Formula, Symmetry, Case, Functional, Remark, Surface energy σ [J/m^2]
NbAlC(110) slab, P4/nmm, 4.4 Å thick, PBEsol, -, 1.53
TaRhCuGa(110) slab, F4̄3m, 6.5 Å thick, optB88-vdW, doubtful: it includes the strain energy of another functional's geometry, 1.82